{"compound": "Rb2Hg3Sn2S8", "space_group": "P-1", "method": "optB88-vdW", "volume [Å³/atom]": 29.3}